Computed values

Compound & Symmetry & Method & Volume per atom [Å³/atom] \\
\hline
Rb5Gd2Sc3O10 & C2/m & r2SCAN+rVV10 & 15.6 \\